Calculated properties

Task: estimate the HSE06-D3//r2SCAN+rVV10 result for SiMe3(OMe) adsorbed on bare monoclinic ZrO2(-111) (coverage 0.75 per nm², intact) (remark: not checked against measurements; at best metastable, as a reacted form is lower in r2SCAN+rVV10).
Answer: adsorption energy (negative if bound) -1.42 eV

Q: What does r2SCAN+rVV10 give for the band of the antisymmetric deformation of CH3 bonded to Ir (mixed with the umbrella of CH3 bonded to N; antisymmetric deformation of CH3 bonded to Si; 2 modes per cell) at the reacting site after the step SiMe3* → SiMe2* + Me* (earlier: SiMe3(NMe2) dissociates at its bond to NMe2) on Ir(111) with no preadsorbed species (1.0 nm² surface cell) (remark: the product may have lower forms)?
A: The share of the named motion in the band is 59 %.

Task: estimate the rev-vdW-DF2 result for Al(C2H5)3 adsorbed on the PF3-precovered (2.1 nm⁻²), Al/Ni-terminated NiAl(110) surface (supercell area of 0.94 nm²).
Answer: shortest bond from adsorbate Al to surface Ni 2.53 Å, shortest bond from adsorbate Al to surface Al 2.73 Å, shortest bond from adsorbate C to surface Al 2.17 Å, longest Al-C bond length within the adsorbate 2.33 Å and longest C-C bond length within the adsorbate 1.54 Å

Task: estimate the r2SCAN meta-GGA result for B on Ga's site at the As core of the 90° Shockley partial in GaAs (F-43m) (Burgers vector 1/6⟨112⟩, line along ⟨110⟩, glide plane (111), core structure: glide set, with the double-period reconstruction, one defect per 16.0 Å of line) (remark: this method missed its lab check in Si).
Answer: binding energy to the dislocation (positive if they attract, charge 0) 0.41 eV

Q: What does r2SCAN meta-GGA give for an O atom (bonded to 1 In and 2 Ga; 2.85 Å from the defect) at an O vacancy (charge +2; the missing O was bonded to 1 In and 2 Ga; nearest metals Ga at 2.6 Å, In at 2.7 Å, In at 2.9 Å, Ga at 2.9 Å and Ga at 3.5 Å) in amorphous oxide of In and Ga in the atomic ratio 2:1 (remark: such values missed their lab check; a learned potential made the glass; includes a lasting rearrangement of the glass)?
A: The quadrupole coupling C_Q of ¹⁷O is 5.83 MHz and the field-gradient asymmetry η is 0.14.

Task: estimate the rev-vdW-DF2 result for the reaction Ti(HN(CH3)2)CpN* → TiCpN* + HN(CH3)2* on N/Ti-terminated TiN(100) (remark: this method missed its lab check).
Answer: activation barrier from the adsorbed reactant 1.05 eV

Task: estimate the r2SCAN meta-GGA result for an O atom (bonded to 1 In, 2 Ga and 1 Zn; 3.28 Å from the defect) at interstitial H (charge +1; as a hydroxyl; nearest metals Ga at 2.4 Å, Zn at 2.5 Å, Ga at 3.1 Å, Ga at 3.2 Å and Ga at 3.3 Å) in amorphous In-Ga-Zn-O (In:Ga:Zn = 1:4:1) (remark: not checked against measurements; a learned potential made the glass; includes a lasting rearrangement of the glass; without the cell's charged background, about 0.2 eV higher per unit of positive charge; with the core hole its sign may differ).
Answer: initial-state O 1s binding-energy shift (relative to its element's mean in the defect-free film) 0.41 eV and initial-state O 1s binding-energy shift (relative to the same atom without the defect) 0.11 eV

Task: estimate the RPBE//rev-vdW-DF2 result for scission of surface-bound SiH2CH3 into surface-bound CH3 and SiH2 on the Si/Ti termination of Ti5Si3(0001) (remark: the program warned about an electronic state).
Answer: activation barrier from the adsorbed reactant 1.49 eV

Task: estimate the B3LYP-D4/C-PCM result for the first intermediate in the aqueous cleavage of the Si-O bond of SiF3-OSi(OH)3 (a cluster model of SiO2) by acetic acid (3 further explicit waters, etchant at 1 mol/L, associative path; at this point: adduct).
Answer: Si-O distance (bond to the leaving group) 1.621 Å

Q: What does finite-field PBEsol give for those unreacted O-H bonds that were held in place (7 per cell) around the step O-MoCl4* + AlEt3 → O-MoEtCl3* + AlEt2Cl (earlier: MoCl5 binds at O-H and loses Cl as HCl) on (101)-oriented alpha-cristobalite SiO2 with 4.9 Q3 Si-OH surface sites per nm² (1.6 nm² surface cell) (remark: not checked against measurements; another conformer than in r2SCAN+rVV10; the product may have lower forms; each bond is taken as a local mode)?
A: The summed infrared intensity of their stretches (after the step, field normal to the surface) is 310 km/mol.

Task: estimate the DD-PBE0 on HSE06 geometries result for Ir substituting for In in bixbyite indium(III) oxide (Ia-3, #206) (charge +3, spin 3/2, on the In site with 6 O at a mean 2.18 Å, about S6 symmetry, nucleus: O with 1 Ir at 1.93 Å and 3 In at 2.27 to 2.38 Å, 1.93 Å from the atom with the most spin, mean of 6 alike).
Answer: isotropic ¹⁷O hyperfine coupling a -4.03 MHz, axial ¹⁷O hyperfine coupling b (A∥ = a + 2b) 4.93 MHz, quadrupole coupling eQVzz/h of ¹⁷O -4.65 MHz and net spin on the atom (in its Voronoi cell) 0.164 electrons

Q: What does rev-vdW-DF2//r2SCAN+rVV10 give for the reaction B(C2H5)3(g) → B(C2H5)2* + C2H5* (dissociative adsorption; B(C2H5)2 goes to the N atom and C2H5 to the Al atom) at two bonded surface atoms (bare Al and bare N) on clean AlN(10-10) (1.23 nm² cell) (remark: not checked against measurements)?
A: The adsorption energy before reaction (negative if bound) is -1.91 eV and the reaction energy (from the separated reactants to the product) is -2.27 eV.

Task: estimate the r2SCAN ΔSCF result for an O atom (neighbours Ga at 1.89 Å (which has 4 O), Ga at 1.89 Å (4 O), In at 2.27 Å (5 O), In at 2.28 Å (6 O); 2.49 Å from the defect) at an O vacancy (charge +2; the missing O was bonded to 3 In and 1 Ga; nearest metals Ga at 2.3 Å, In at 2.6 Å, In at 2.6 Å, In at 2.6 Å and Zn at 2.7 Å) in amorphous In-Ga-Zn-O (In:Ga:Zn = 4:1:1) (remark: not checked against measurements; a learned potential made the glass; without the cell's charged background, about 0.2 eV higher per unit of positive charge).
Answer: core-level O 1s binding-energy shift (relative to its element's mean in the defect-free film) 1.06 eV

Q: What does HSE06 ΔSCF give for an O atom (bonded to 2 Si at 1.59 to 1.66 Å with an angle of 150°; 2.5 Å from the defect's centre; 1.0 Å into the amorphous SiO2 from the Si0.75Ge0.25/SiO2 interface at the channel's upper face) at an O vacancy with added F (charge -1; 0.6 Å into the amorphous SiO2 from the Si0.75Ge0.25/SiO2 interface at the channel's upper face) in a stack of HfO2/SiO2 bilayer on (001)-oriented Si0.75Ge0.25 epitaxially strained to the Si lattice (remark: atoms' shifts narrowly missed their lab check; one small model of the interface; the alloy is an ordered stand-in)?
A: The core-level O 1s binding-energy shift (relative to the mean line inside the amorphous SiO2 on the channel's upper face without the defect) is -1.00 eV.

Q: What does r2SCAN on PBEsol geometries give for random substitution of ruthenium by tungsten in ruthenium (P63/mmc, #194) (concentration of 12.0 per 100 host sites)?
A: The rough share of the projected density of states at the Fermi level (on Ru) is 90 % and the rough share of the projected density of states at the Fermi level (on W) is 10 %.

Task: estimate the B3LYP-D4/C-PCM result for intermediate 3 for the water-mediated scission of the Si–O bond in SiF3–OSi(OH)3 (model cluster for SiO2) in aqueous solution (4 further explicit waters, in pure water, associative path; at this point: adduct).
Answer: Si-O distance (bond to the leaving group) 1.903 Å